Computed values

## Ti₃HfAs₂P₂ in P3m1
HSEsol results
mean density of states in a window of roughly ±0.2 eV centred on EF: 0.248 states/eV per atom